Computed values

stannic oxide (SnO2) in Pnma, (001) facet, 5.6 Å thick film by vdW-DF2 -> electron affinity 6.56 eV; vs experimental value: SnO2 (P42/mnm): electron affinity = 4.8 eV
GaLa2Pt(010) surface in P2_1/m, 13.0 Å thick film by HSE06 hybrid DFT -> WF 3.09 eV
RhTe2Y6 in P31m by r2SCAN meta-GGA -> mean density of states in a window of roughly ±0.4 eV centred on EF 0.946 states/eV per atom
IrPt2(10-10) surface in P-3m1, 12.0 Å thick film by r2SCAN meta-GGA -> mean density of states in a window of roughly ±0.2 eV centred on EF 1.438 states/eV per atom